DFT results

When Rb2PbO3 [Cmc21] (start: HSE06) is calculated with GW (G0W0 from HSE06), the calculated band gap is 3.72 eV.